Calculated properties

* TiIrCu (Cmcm, no. 63), fixed ZrIrCu cell: HSEsol+SOC calculated bandgap 0.0 eV